Computed values

| Formula | Case | Theory | Remark | Quadrupole coupling eQVzz/h of ¹¹⁵In [MHz] | Net spin on the atom (in its Voronoi cell) [electrons] |
|---|---|---|---|---|---|
| bixbyite diindium trioxide | oxygen interstitial neighboring a titanium atom occupying an indium lattice site (O<sub>i</sub>–Ti<sub>In</sub>), charge 0, spin 1/2, on the In site with 6 O at a mean 2.19 Å, about C1 symmetry, nucleus: In with 6 O at 2.13 to 2.25 Å, 3.03 Å from the atom with the most spin | r2SCAN on HSE06 geometries | this charge is never the stable one | 134 | -0.003 |